formula	space group	system	functional	calculated minimum direct band gap [eV]
Ba2Sr2P2O	I4/mmm	-	HSE06	1.229
Te2P2Se	R-3m	with the lattice vectors of Te2As2Se	r²SCAN+D3(BJ)	0.625